Calculated properties

| Formula | Symmetry | Case | Theory | Remark | Result | experimental value |
|---|---|---|---|---|---|---|
| orthorhombic carbon | Immm | - | HSE06+D3 | - | calculated energy band gap 1.40 eV | C (phase not stated): band gap 5.47 eV (indirect) |
| pyrochlore gadolinium stannate | - | - | DFT (r2SCAN) | - | formation enthalpy -2.80 eV/atom | - |
| triclinic Sc5C2Br9 | P-1 | - | DFT (r2SCAN) | - | K_0 20 GPa | - |
| NbSi15B8P8 | C2 | - | hybrid DFT (HSE06) | - | calculated energy band gap 0.74 eV | - |
| tetragonal ScLa2Si2 | P4/mbm | (211) surface plane | r2SCAN+rVV10 | - | surface energy per unit area 1.28 J m⁻² | - |
| cubic Bi4Au3La3 | I-43d | - | DFT (r2SCAN) | - | average volume per atom 28.1 Å³/atom | - |
| TiIr2 | Cmmm | - | DFT (r2SCAN) | - | formation enthalpy -0.85 eV/atom | - |
| monoclinic AlSrSiN3 | P21 | - | hybrid DFT (HSE06) | - | calculated lowest direct bandgap 4.76 eV; bandgap calculated with spin–orbit coupling (SOC) 4.63 eV; D_calc 4.20 g/cm³; energy relative to competing phases 6 meV/atom | AlSrSiN3 (orthorhombic, Cmc21): density 4.145 g/cm³ (calculated from X-ray cell) |
| orthorhombic molybdenum borocarbide | Cmcm | compare: mixture | DFT-LDA | - | volume V calculated within the local density approximation (LDA) 10.01 Å³/atom; energy of formation ΔE_f (DFT-LDA) -0.343 eV/atom | - |
| tetragonal RhErP | I41md | (101) surface plane | DFT (r2SCAN) | - | surface energy per unit area 1.57 J m⁻² | - |
| rhombohedral W3Nb5 | R-3m | (11-20) surface plane | DFT (r2SCAN) | - | surface energy per unit area 2.69 J m⁻² | - |
| orthorhombic InRu5U2 | Pbam | - | DFT (r2SCAN) | - | net magnetic moment μ 0.00 Bohr magnetons per atom | - |
| triclinic VTi15O24 | P1 | (011) surface plane | r2SCAN+U | with the H2O split | H2O adsorption energy (ΔE_ads) at a cationic metal or metalloid center -1.33 eV | - |
| CdI2-type MgI2 | P-3m1 | - | rev-vdW-DF2 | - | D_calc 4.49 g/cm³; energy relative to competing phases -588 meV/atom | density 4.48 g/cm³ (C6) |
| trigonal Zn7MgO8 | P3m1 | - | DFT (r2SCAN) | - | average volume per atom 11.8 Å³/atom | - |
| Heusler InNi2Mg | Fm-3m | (211) surface plane, slab: large | RPBE | - | Cl adsorption energy (RPBE) -1.75 eV; ΔE_OH* (RPBE) -1.03 eV; RPBE adsorption energy of Cl relative to that of OH -0.723 eV | - |
| hexagonal lithium niobite | P63/mmc | (11-20) surface plane, against: water | HSE06, as a correction to r2SCAN+rVV10 | - | HSE06 ionization potential 3.55 eV; electron affinity (EA) from the HSE06 hybrid functional 1.14 eV | - |
| Sc5Hf5Ge6 | Amm2 | - | r2SCAN+rVV10 | - | formation enthalpy -0.83 eV/atom | - |
| monoclinic Zr6AlN3 | P21/m | (20-1) surface plane | DFT (r2SCAN) | - | surface energy per unit area 1.50 J m⁻² | - |
| cubic molybdenum antimonide | Im-3m | non-spin-polarized | r2SCAN+rVV10 | - | average volume per atom 22.0 Å³/atom | - |
| gamma-magnesium orthogermanate | - | neutral V_O, under oxygen-rich conditions | DFT (r2SCAN) | - | E_f 5.00 eV | - |
| NbB3 | C2/c | - | DFT (r2SCAN) | - | net magnetic moment μ 0.00 Bohr magnetons per atom | - |
| 6H-rubidium magnesium chloride | P63/mmc | - | r2SCAN+rVV10 | - | net magnetic moment μ 0.00 Bohr magnetons per atom | - |
| tetragonal MnCu2SiTe4 | I-42m | - | DFT (r2SCAN) | - | G 23 GPa; tensile modulus 60 GPa | - |
| Zr8Ge7WO32 | I-4 | - | hybrid DFT (HSE06) | - | average volume per atom 10.5 Å³/atom | - |
| defect stannite zinc gallium selenide | - | (110) surface plane | r2SCAN+rVV10 | - | surface energy per unit area 0.73 J m⁻² | - |
| orthorhombic Ni2CoTa | Amm2 | (100) surface plane | the study of adsorption in the RPA (on RPBE's orbitals and structures) | - | ΔE_RPA(top − best non-top site) for CO -0.09 eV | - |
| hexagonal V2Ti3Ge3 | P63/mcm | (10-10) surface plane | r2SCAN+rVV10 | - | surface energy per unit area 2.35 J m⁻² | - |
| monoclinic OsNd2Si2 | C2/m | - | DFT (r2SCAN) | - | formation enthalpy -0.75 eV/atom | - |
| rhombohedral Ir2La3 | R-3 | (11-20) surface plane | DFT (PBEsol) | - | E_vac − E_F 2.62 eV | - |
| FeCoSi | Pnma | (013) surface | DFT (r2SCAN) | - | E_vac − E_F 4.80 eV | - |
| CuHg2InS4 | I-42m | - | DFT (r2SCAN) | - | net magnetic moment μ 0.00 Bohr magnetons per atom | - |